Calculated properties

DFT (r2SCAN) run on Br₂GeI₂Rb₂ (I4/mmm), -1% (001) biaxial strain finished: me* = 0.18 m_0